Calculations on a (10-10)-oriented ZrTi3Mn6Co2 surface (space group No. 156) with r²SCAN yield a specific surface energy of 1.94 J/m². Calculations on a (11-26)-oriented Sr3As2 surface (space group No. 167) with r²SCAN yield a specific surface energy of 0.65 J/m². Calculations on a (111)-oriented U4Co3Ni surface (space group No. 115) with r²SCAN yield a specific surface energy of 2.20 J/m². Calculations on a (110)-oriented CuNi3O6 surface (space group No. 65) with r²SCAN yield a specific surface energy of 1.18 J/m². Calculations on the (100) surface of Fe3Ni24Ge4Sb (space group Pm-3m) with r²SCAN yield a specific surface energy of 2.28 J/m². Calculations on a (21-30)-oriented W3BC2 surface (space group No. 187) with r²SCAN yield a specific surface energy of 2.96 J/m². With r²SCAN, we obtain for a (10-10)-oriented Re2FeB surface (space group No. 194) a specific surface energy of 2.00 J/m². Calculations on a (111)-oriented YVO4 surface (space group No. 125) with r²SCAN yield a specific surface energy of 0.78 J/m². With r²SCAN, we obtain for the (110) surface of TiFeAl2 (space group I4/mmm) (remark: perhaps lowered by a distortion) a specific surface energy of 1.88 J/m². Calculations on the (001) surface of ZrFe2Ge2 (space group I4/mmm) with r²SCAN yield a specific surface energy of 1.50 J/m². With r²SCAN, we obtain for the (001) surface of TiTa2ON4 (space group Pmma) a specific surface energy of 0.98 J/m². Calculations on the (02-21) surface of Nb6Mn6ZnGaSi4 (space group P3) with r²SCAN yield a specific surface energy of 2.34 J/m². With r²SCAN, we obtain for a (110)-oriented LiBH4 surface (space group No. 86) a specific surface energy of 0.10 J/m². With r²SCAN, we obtain for a (10-13)-oriented Sc2Be3C3 surface (space group No. 194) a specific surface energy of 2.41 J/m². With r²SCAN, we obtain for a (100)-oriented rock-salt MgSe surface (space group No. 225) a specific surface energy of 0.40 J/m². With r²SCAN, we obtain for a (103)-oriented YMn2GaGe surface (space group No. 107) a specific surface energy of 1.22 J/m². Calculations on a (010)-oriented ScSn2SbS6 surface (space group No. 1) with r2SCAN+rVV10 yield a specific surface energy of 0.22 J/m². With r²SCAN, we obtain for a (21-31)-oriented Fe6UO12 surface (space group No. 148) (remark: perhaps lowered by a distortion) a specific surface energy of 0.74 J/m². Calculations on a (21-31)-oriented Mo2C surface (space group No. 162) with r²SCAN yield a specific surface energy of 2.90 J/m². With r²SCAN, we obtain for a (10-14)-oriented SrSnN2 surface (space group No. 166) a specific surface energy of 0.67 J/m². Calculations on the (21-31) surface of CuZnVO4 (space group R3) with r2SCAN+U+rVV10 yield a specific surface energy of 0.84 J/m². With r²SCAN, we obtain for a (11-20)-oriented Co15Ni2Pd surface (space group No. 162) a specific surface energy of 2.55 J/m². With r²SCAN, we obtain for a (131)-oriented CsAgI2 surface (space group No. 63) a specific surface energy of 0.11 J/m². With r²SCAN, we obtain for a (11-1)-oriented TcAs4 surface (space group No. 15) (remark: may be polar) a specific surface energy of 0.95 J/m². With r²SCAN, we obtain for a (011)-oriented ScTiTa2B8 surface (space group No. 47) a specific surface energy of 2.67 J/m². With r2SCAN+rVV10, we obtain for a (001)-oriented Mn12As3PTe6 surface (space group No. 8) a specific surface energy of 0.45 J/m². With r2SCAN+rVV10, we obtain for a (201)-oriented BNO4 surface (space group No. 9) (remark: perhaps lowered by a distortion) a specific surface energy of 0.42 J/m². Calculations on a (310)-oriented gamma-Ni2SiO4 surface with r2SCAN+U yield a specific surface energy of 1.91 J/m². Calculations on a (101)-oriented LiBa3RuNb4O15 surface (space group No. 26) with r²SCAN (remark: perhaps lowered by a distortion) yield a specific surface energy of 1.08 J/m². With r2SCAN+rVV10, we obtain for the (301) surface of GaSe (space group I-4) a specific surface energy of 0.52 J/m². With r2SCAN+rVV10, we obtain for the (10-17) surface of Bi2Sb2Te3 (space group R-3m) a specific surface energy of 0.42 J/m². Calculations on a (311)-oriented YPtAuZn surface (space group No. 216) with r2SCAN+rVV10 yield a specific surface energy of 1.24 J/m².